Q: What does r2SCAN give for an O atom (bonded to 3 In and 1 Zn; 3.77 Å from the defect) at an O vacancy (charge +2; the missing O was bonded to 3 In; nearest metals In at 2.2 Å, In at 2.2 Å, In at 2.7 Å, In at 3.4 Å and In at 3.6 Å) in amorphous mixed oxide of indium, gallium and zinc in the atomic proportions 3:1:1 (remark: such values missed their lab check; a learned potential made the glass; includes a lasting rearrangement of the glass)?
A: The ¹⁷O quadrupolar coupling constant C_Q is -0.72 MHz and the η$_Q$ is 0.68.

Q: What does r²SCAN+rVV10 give for HfCp(NMe2)3 adsorbed on amorphous Si3N4 with 4.3 NH2 and 4.3 NH per nm² (undissociated, 0.86 molecules/nm²) (remark: one small patch, and a learned potential made the glass; the surface is metastable, as it has a lower form)?
A: The E$_{def}$,surf is 0.05 eV, the adsorbate contribution to the deformation energy is 0.02 eV, the interaction energy between the deformed adsorbate and the deformed surface is -1.06 eV and the nonlocal correlation contribution to the adsorption energy (dispersion) is -0.70 eV.

Task: estimate the r2SCAN result for an O atom (of a hydroxyl; neighbours Ga at 1.85 Å (which has 4 O), Ga at 2.16 Å (5 O); H at 0.985 Å; 0.99 Å from the defect) at an O vacancy holding two H (charge +2; as one H on metal and a hydroxyl; the missing O was bonded to 3 Ga; nearest metals Ga at 1.8 Å, Ga at 1.8 Å, Ga at 2.6 Å, Ga at 3.1 Å and Ga at 3.5 Å) in Ga$_2$O$_3$ with an amorphous structure (remark: such values missed their lab check; a learned potential made the glass).
Answer: ¹⁷O quadrupolar coupling constant C_Q 7.91 MHz and η$_Q$ 0.30

Task: estimate the LAK on r²SCAN geometries result for a Zn atom (bonded to 4 O; 2.57 Å from the defect) at interstitial H (charge -1; as a hydroxyl; nearest metals Zn at 2.3 Å, Zn at 2.5 Å, Zn at 2.6 Å, In at 2.7 Å and Ga at 3.3 Å) in InGaZnO$_4$ with an amorphous structure (remark: such values missed their lab check; a learned potential made the glass; it may ionize in a larger cell; metals trap two of the electrons, and in HSE06 such forms are almost never as stable as charge +1).
Answer: ⁶⁷Zn C_Q -18.3 MHz

Task: estimate the rev-vdW-DF2 result for conversion of surface-bound cyclo[CCCHCHCHCH] to cyclo[CCCCHCHCH] by O adatoms, with OH* as co-product, on Rh(211) (remark: this method missed its lab check).
Answer: ΔE‡ from the separately adsorbed reactants 1.63 eV

Task: estimate the r²SCAN-D4//ωB97X-D3(BJ) result for the gas-phase dissociation Hf(OMe)3 → Hf(OMe)2 + OCH3 (remark: not checked against measurements).
Answer: energy required to break the bond at T = 0 K 5.19 eV

Task: estimate the HSE06 on r²SCAN+rVV10 geometries result for hexagonal 2H-MoSe$_2$ (P63/mmc) with Mo sites 4.17% occupied by Ta (6.7×10²⁰ dopants/cm³) (bulk layered structure, periodically repeated neutral impurities, r2SCAN+rVV10 lattice of the pure host, spin-orbit coupling not included) (remark: not checked against measurements).
Answer: zone-folding-corrected Fermi velocity ratio v$_F$(doped)/v$_F$(undoped band) 0.97, Bloch character of the unfolded band at the Fermi energy 80 %, Ta character of the band at the Fermi surface 5.1 % and percentage contribution of the replaced atom to the undoped band at the Fermi level 3.2 %

Q: What does r²SCAN+rVV10 give for a (100) superlattice of rutile TiO2 and HfO2 (2 and 2 cation planes in turn, stress-free, space group Pc) (remark: not checked against measurements)?
A: The CN_eff(Hf) is 6, the maximum hafnium offset with respect to its site in the ideal structure is 0.08 Å and the maximum oxygen offset with respect to its site in the ideal structure is 0.13 Å.

Q: What does scalar-relativistic PBE0 give for a two-atom system of uncharged La and Au in free space (lowest-energy state found, zero impact parameter, as a function of c.m. collision energy) (remark: not checked against measurements)?
A: The r$_{min}$(E = 1000 eV) is 0.778 Å and the r$_{min}$(E = 3000 eV) is 0.575 Å.

Q: What does optB88-vdW//rev-vdW-DF2 give for Al(C$_2$H$_5$)$_2$Cl(ads) → Al(C$_2$H$_5$)$_2$(ads) + Cl(ads) on CoAl(110) with mixed Al/Co termination (remark: this method puts whole depositions too far uphill)?
A: The reaction energy with each species adsorbed separately is -0.19 eV.

Q: What does PBEsol give for B2 TiRh (Pm-3m) (remark: not checked against measurements; the lattice has imaginary phonons at 295 K in one or more functionals)?
A: The combined area of the spin-up and spin-down Fermi surfaces is 58.2 Å⁻², the v$_F$ (Fermi-surface average) is 4.14 ×10⁵ m/s and the electronic density of states at the Fermi energy, N(E$_F$) is 1.39 states/(eV atom).

Q: What does HSE06-D3//r²SCAN+rVV10 give for CF3COOH adsorbed on amorphous SiO2 with 2.1 OSiMe3 and 2.1 OH per nm² (coverage 0.69 per nm², intact) (remark: not checked against measurements; one small patch, and a learned potential made the glass; the surface is metastable, as it has a lower form; at best metastable, as a reacted form is lower in r2SCAN+rVV10)?
A: The adsorbate binding energy E$_b$ (more negative = stronger binding) is -0.73 eV.